Simulation summary

[rev-vdW-DF2] CH2C(CH)OH adsorbed on the Ru(0001) surface: nearest-neighbour C_ads–Ru_surf distance = 2.06 angstrom, nearest-neighbour H_ads–Ru_surf distance = 1.97 angstrom, length of the longest C-H bond within the adsorbed species = 1.15 angstrom, longest C–C bond in the adsorbed species = 1.46 angstrom, d(C–O) in the adsorbate = 1.36 angstrom, d(O–H) in the adsorbate = 0.98 angstrom
[vdW-DF2] EtCOOH adsorbed on bare RuAl(110), adsorbed as the whole molecule, 1.00 per square nanometre: shortest interfacial C-Ru bond, adsorbate C to substrate Ru = 2.14 angstrom